Simulation summary

formula & symmetry & theory & calculated band gap [eV] \\
\hline
Hf2SnSe6 & P-31m & HSE12 & 0.82 \\